DFT results

Formula  System  Theory  Remark  Result
amorphous SiO2 with 4.1 OH per nm²  reaction O-H* + PH3 → O-PH2* + H2, 1.45 nm² cell, gas at 10 Pa  transition-state theory on ωB97M-V//r2SCAN+rVV10  r2SCAN+rVV10 missed its lab check on sticking probabilities; one patch of a glass that a learned potential made; the slab has a lower form  Arrhenius activation energy E_a with the adsorbed state as initial state, T = 250 °C 3.04 eV; common logarithm of the forward reaction rate coefficient (per second, from the adsorbed state) at 250 °C -18.3; log10 of the reverse rate constant in s⁻¹ at 250 °C -14.6; lg of the reactive collision probability at the surface at 250 °C -29.7
amorphous HfO2 with 6.7 OH per nm²  reaction Ru(tmm)(CO)3 → Ru(tmm)(CO)2* + CO (Ru(tmm)(CO)3 = tricarbonyl(trimethylenemethane)ruthenium) at a full inhibitor layer of (dimethylamino)trimethylsilane (bound by SiMe3(NMe2) + H* → SiC3H9* + C2H7N; 2.5 per nm²), 1.19 nm² cell, gas at 10 Pa  transition-state theory on optB88-vdW//r2SCAN+rVV10  not checked against measurements; a higher saddle may lie on the way; an unconfirmed saddle; one patch of a glass that a learned potential made; with estimated vibrations  Arrhenius activation energy E_a with the adsorbed state as initial state, T = 250 °C 2.93 eV; common logarithm of the forward reaction rate coefficient (per second, from the adsorbed state) at 250 °C -15.0; log10 of the reverse rate constant in s⁻¹ at 250 °C 8.0; lg of the reactive collision probability at the surface at 250 °C -25.0
Mo (110), bare  reaction AlEt3 → C6H14Al* + H* (by C-H scission; AlEt3 = triethylaluminium) at a full inhibitor layer of butanethiol (bound by BuSH → C4H9S* + ½ H2; 5.9 per nm²), less one molecule per cell,, 1.54 nm² supercell, gas pressure 10 Pa  transition-state theory on r2SCAN+rVV10  not checked against measurements; an unconfirmed saddle; the inhibitors move aside, over an unknown barrier; the top may be a constrained point on the way into the layer; with estimated vibrations  Arrhenius activation energy E_a with the adsorbed state as initial state, T = 250 °C 1.46 eV; log₁₀ of the Arrhenius prefactor for the surface reaction starting from the adsorbed state, in s⁻¹, at 250 °C 10.7; common logarithm of the forward reaction rate coefficient (per second, from the adsorbed state) at 250 °C -3.4; log10 of the reverse rate constant in s⁻¹ at 250 °C 7.8; lg of the reactive collision probability at the surface at 250 °C -16.9
Cu (111), bare  reaction IiPr → C9H15N2* + H* (by C-H scission; IiPr = 1,3-diisopropylimidazol-2-ylidene), 1.48 nm² supercell, gas pressure 10 Pa  transition-state theory on r2SCAN+rVV10  this method missed its lab check on sticking probabilities  Arrhenius activation energy E_a with the adsorbed state as initial state, T = 250 °C 1.20 eV; log₁₀ of the Arrhenius prefactor for the surface reaction starting from the adsorbed state, in s⁻¹, at 250 °C 12.5; common logarithm of the forward reaction rate coefficient (per second, from the adsorbed state) at 250 °C 0.9; log10 of the reverse rate constant in s⁻¹ at 250 °C 5.5; lg of the reactive collision probability at the surface at 250 °C 0.0
amorphous Al2O3 with 7.2 OH per nm²  reaction O-H* + Hf(NMe2)4 → O-Hf(NMe2)3* + HNMe2 (Hf(NMe2)4 = tetrakis(dimethylamido)hafnium) at a full inhibitor layer of acetylacetone (enol) (bound by Hacac + OH* → C5H7O2* + H2O; 3.6 per nm²), less one molecule per cell,, 1.11 nm² cell, gas at 10 Pa  transition-state theory on rev-vdW-DF2//r2SCAN+rVV10  not checked against measurements; an unconfirmed saddle; one patch of a glass that a learned potential made; the slab has a lower form; with estimated vibrations  Arrhenius activation energy E_a with the adsorbed state as initial state, T = 250 °C 1.49 eV; common logarithm of the forward reaction rate coefficient (per second, from the adsorbed state) at 250 °C -6.8; log10 of the reverse rate constant in s⁻¹ at 250 °C 11.4; lg of the reactive collision probability at the surface at 250 °C -21.0
clean (110) surface of NiAl  reaction HfCl4 → HfCl3* + Cl* at a full inhibitor layer of aniline (bound by aniline → C6H6N* + ½ H2; 4.3 per nm²), 0.92 nm² supercell, gas pressure 10 Pa  transition-state theory on r2SCAN+rVV10  not checked against measurements; the inhibitors move aside, over an unknown barrier; the top may be a constrained point on the way into the layer; with estimated vibrations  Arrhenius activation energy E_a with the adsorbed state as initial state, T = 250 °C 1.20 eV; log₁₀ of the Arrhenius prefactor for the surface reaction starting from the adsorbed state, in s⁻¹, at 250 °C 12.5; common logarithm of the forward reaction rate coefficient (per second, from the adsorbed state) at 250 °C 0.9; log10 of the reverse rate constant in s⁻¹ at 250 °C 8.6; log10(forward TOF / s⁻¹) at 250 °C, without the back reaction -8.4
AlN(0001), with NH2 on three in four of the top Al atoms and NH3 on the rest  reaction Mo(MeCp)(CO)2(NO) → Mo(MeCp)(CO)(NO)* + CO (Mo(MeCp)(CO)2(NO) = dicarbonyl(methylcyclopentadienyl)(nitrosyl)molybdenum), 1.00 nm² cell, gas at 10 Pa  transition-state theory on HSE06-D3(BJ)//r2SCAN+rVV10  r2SCAN+rVV10 missed its lab check on sticking probabilities; the polar slab has an unscreened field  Arrhenius activation energy E_a with the adsorbed state as initial state, T = 250 °C 1.70 eV; common logarithm of the forward reaction rate coefficient (per second, from the adsorbed state) at 250 °C -3.6; log10 of the reverse rate constant in s⁻¹ at 250 °C 4.9; lg of the reactive collision probability at the surface at 250 °C -15.2
W (110), bare  reaction WCl5 → WCl4* + Cl* at a full inhibitor layer of butanethiol (bound by BuSH → C4H9* + S* + ½ H2; 2.7 per nm²), 1.48 nm² supercell, gas pressure 10 Pa  transition-state theory on r2SCAN+rVV10  not checked against measurements; from a constrained structure, not a true saddle; the adsorbed precursor is ionized, so this holds only at about one per cell; the inhibitors move aside, over an unknown barrier; the rate leaves out the wait in a deeper state, so may be far too fast; the top may be a constrained point on the way into the layer; with estimated vibrations  Arrhenius activation energy E_a with the adsorbed state as initial state, T = 400 °C 0.27 eV; log₁₀ of the Arrhenius prefactor for the surface reaction starting from the adsorbed state, in s⁻¹, at 400 °C 12.2; common logarithm of the forward reaction rate coefficient (per second, from the adsorbed state) at 400 °C 10.2; log10(forward TOF / s⁻¹) at 400 °C, without the back reaction 4.0